When a Ga atom (bonded to 4 O; 3.18 Å from the defect) at an O vacancy holding one H (charge -1; as H on metal; the missing O was bonded to 1 In, 1 Ga and 2 Zn; nearest metals Ga at 1.7 Å, Zn at 1.9 Å, In at 2.4 Å, Zn at 2.5 Å and Ga at 3.5 Å) in amorphous InGaZnO4 quenched at 3 K/ps is calculated with LAK on r2SCAN geometries (remark: such values missed their lab check; a learned potential made the glass; it may ionize in a larger cell; metals trap two of the electrons, and in HSE06 such forms are almost never as stable as charge +1), the quadrupole coupling C_Q of ⁷¹Ga is 13.8 MHz.